DFT results

crystal; space group; method; result
Bi₃CaO₇; Pnma, orthorhombic; DFT-r2SCAN; "mean atoms-in-molecules (AIM) charge on Ca 1.63 e; mean atoms-in-molecules (AIM) charge on Bi 2.20 e; mean atoms-in-molecules (AIM) charge on O -1.18 e"
monoclinic GaTe; C2/m; r2SCAN+rVV10; "density of states effective mass of holes 0.96 mₑ; hole effective density of states (Nv) at room temperature 2.3e+19 per cm³; valence-band separation Ev1 − Ev2 0.18 eV"
FeScAs₂O₈; I-4m2, tetragonal; r2SCAN+U; "number of 3d electrons per iron atom in filled states 5.6; centre of gravity of the occupied Fe 3d states with respect to the top of the valence band -5.85 eV; number of 3d electrons per scandium atom in filled states 1.1; centre of gravity of the occupied Sc 3d states with respect to the top of the valence band -2.74 eV; number of 4s electrons per arsenic atom in filled states 0.5; centre of gravity of the occupied As 4s states with respect to the top of the valence band -8.33 eV"
LiLaMo2O8; I-4; DFT-r2SCAN; theoretical smallest direct gap 3.94 eV
ZnZrHf; Fmmm, orthorhombic; DFT-r2SCAN; "avg. Bader vol. (Hf) 20.9 Å^3; avg. Bader vol. (Zr) 18.6 Å^3; avg. Bader vol. (Zn) 19.4 Å^3"
IrRuFeGe; F-43m, cubic; DFT-r2SCAN; bandgap calculated with spin–orbit coupling (SOC) 0.00 eV
C₂₆H₂₈CoN₄O₁₂; P-1, triclinic; r2SCAN+rVV10; "mean atoms-in-molecules (AIM) charge on N -1.33 e; mean atoms-in-molecules (AIM) charge on H 0.21 e; mean atoms-in-molecules (AIM) charge on Co 1.42 e; mean atoms-in-molecules (AIM) charge on C 0.50 e; mean atoms-in-molecules (AIM) charge on O -1.24 e"
Ga₄PtSc; Cmcm, orthorhombic; DFT-r2SCAN; "shear modulus μ 38.6 GPa; Young's modulus of elasticity 103 GPa; Poisson's coefficient ν 0.34; density ρ 8.35 g/cm^3; bulk modulus (K) 105 GPa; elastic anisotropy (universal index) 1.1"
Al₃Mg₉Ba₂; C2/c, monoclinic; DFT-r2SCAN; DOS at the Fermi level 0.33 per eV per atom
Ti4Sn2CO; P-3m1; DFT-r2SCAN; "number of 2p electrons per carbon atom in filled states 3.4; carbon 2p band centre (filled states only, Fermi level at zero) -3.68 eV; number of 2p electrons per oxygen atom in filled states 4.9; oxygen 2p band centre (filled states only, Fermi level at zero) -7.98 eV"
CrBa₂Cl₆; P2₁/c, monoclinic; r2SCAN+U+rVV10; "Vzz(Ba) 4.45 ×10²¹ V/m²; asymmetry parameter of the electric field gradient at Ba 0.16; Ba NQCC (absolute value) 25.4 MHz; highest nuclear quadrupole resonance frequency of barium 12.7 MHz; Vzz(Cr) -6.15 ×10²¹ V/m²; asymmetry parameter of the electric field gradient at Cr 0.13"
AgLiSO₄; I-4, tetragonal; DFT-r2SCAN; V/N 13.9 Å³/atom
Rh₆WTi; P-6m2, hexagonal; DFT-r2SCAN; "number of 3d electrons per titanium atom in filled states 2.8; titanium 3d band centre (filled states only, Fermi level at zero) -2.32 eV; number of 5d electrons per tungsten atom in filled states 4.7; tungsten 5d band centre (filled states only, Fermi level at zero) -3.31 eV; number of 4d electrons per rhodium atom in filled states 8.2; rhodium 4d band centre (filled states only, Fermi level at zero) -3.15 eV"
HfMnN₂; I4₁/amd, tetragonal; DFT-r2SCAN; "color coordinate L* 50; redness (a*) 7; CIELAB yellow-blue coordinate b* -8; CIELAB chroma C* 11"
Ca2Pt7Si12; P-3; DFT-r2SCAN; worst-axis ρ0λ 40.7 ×10⁻¹⁶ Ω m²
CoPrSi; P4/nmm, tetragonal; DFT-r2SCAN; formation energy -0.63 eV per atom
Pd4Pt3Cu; C2/m; DFT-r2SCAN; "nearest-neighbour Pd–Cu distance 2.70 Å; nearest-neighbour Pd–Pt distance 2.70 Å"
Al₄Pd₂Ca; P4₂/mnm, tetragonal; DFT-r2SCAN; "interband ε2 at 0.5 eV 102; interband ε2 at 0.75 eV 72; interband ε2 at 1 eV 45; interband ε2 at 1.25 eV 33; interband ε2 at 1.5 eV 27; interband ε2 at 2 eV 19"
AlAgTa; P2₁/m, monoclinic; DFT-r2SCAN; "real relative permittivity (n² − k²) at 633 nm 8.0; ε2 at 633 nm 23"
Al₂Co₉Nb; P4/mmm, tetragonal; DFT-r2SCAN; formation energy -0.15 eV per atom
BiBa₈Sb₃At₄; R-3m, rhombohedral; r2SCAN+rVV10; "number of 5s electrons per antimony atom in filled states 1.8; centre of gravity of the occupied Sb 5s states with respect to the top of the valence band -7.30 eV; number of 5p electrons per antimony atom in filled states 5.0; centre of gravity of the occupied Sb 5p states with respect to the top of the valence band -0.47 eV; number of 6p electrons per astatine atom in filled states 5.7; centre of gravity of the occupied At 6p states with respect to the top of the valence band -3.41 eV"
VCrO₃; P1, triclinic; r2SCAN+U; "hole effective mass at 3 degrees from the crystallographic a direction 5.8 mₑ; effective hole mass along a direction tilted 9° from the c axis 45 mₑ"
MgCaSrF₆; P-31c, trigonal; r2SCAN shifted to the HSE06 gap; "refractive index in the long-wavelength limit 1.40; electronic contribution to the dielectric constant 1.96; n(589 nm) 1.41; birefringence in the long-wavelength limit 0.015; Δn(589 nm) 0.015; νd 110"
RuCr₃; P4/mmm, tetragonal; DFT-r2SCAN; "σ_abs/V for a small spherical nanoparticle in water at λ = 400–700 nm 6.9 μm²/μm³; σ_abs/V for a small spherical nanoparticle in water at λ = 700–1350 nm 3.2 μm²/μm³"
VNpTlCl₆; P-31c, trigonal; r2SCAN+U+rVV10; "nearest-neighbour V–Cl distance 2.50 Å; nearest-neighbour Np–Cl distance 2.75 Å; nearest-neighbour Tl–Cl distance 3.14 Å"
In₅NaBr₆; C2/m, monoclinic; r2SCAN+rVV10; "hole eff. mass (b direction) 0.29 mₑ; effective hole mass 4° away from the [10−1] direction 0.34 mₑ; effective hole mass 6° away from the [101] direction 0.86 mₑ"
C₆H₁₀INO₂; P-1, triclinic; r2SCAN+rVV10; "avg. Bader vol. (C) 7.4 Å^3; avg. Bader vol. (H) 5.9 Å^3; avg. Bader vol. (O) 15.7 Å^3; avg. Bader vol. (N) 13.9 Å^3; avg. Bader vol. (I) 44.5 Å^3"
Ni₉CeSi₄; I4/mcm, tetragonal; DFT-r2SCAN; "interband ε2 at 0.5 eV 121; interband ε2 at 0.75 eV 64; interband ε2 at 1 eV 37; interband ε2 at 1.25 eV 23; interband ε2 at 1.5 eV 18; interband ε2 at 2 eV 15"
Zn₁₆CuSc₂; R3m, rhombohedral; DFT-r2SCAN; incompressibility 101 GPa
C16H16BrNO4; Cc; r2SCAN+rVV10 shifted to the HSE06 gap; "absorption threshold for vertical transitions at α = 1 μm⁻¹ 3.96 eV; theoretical blueshift of the absorption onset from the bandgap 0.04 eV; absorption threshold for vertical transitions at α = 10 μm⁻¹ 3.96 eV; direct contribution to the absorption coefficient at 589 nm 0.00 per μm; maximum theoretical PV efficiency for a 0.5-micrometer-thick absorber (direct absorption only) 0.0 %"
NbYCa₂O₆; Pc, monoclinic; r2SCAN shifted to the HSE06 gap; "absorption threshold for vertical transitions at α = 1 μm⁻¹ 5.50 eV; theoretical blueshift of the absorption onset from the bandgap 0.10 eV; absorption threshold for vertical transitions at α = 10 μm⁻¹ 5.63 eV; direct contribution to the absorption coefficient at 589 nm 0.00 per μm; maximum theoretical PV efficiency for a 0.5-micrometer-thick absorber (direct absorption only) 0.0 %"
RuCo₂La; R-3m, rhombohedral; DFT-r2SCAN; "number of 4d electrons per ruthenium atom in filled states 7.4; ruthenium 4d band centre (filled states only, Fermi level at zero) -2.52 eV"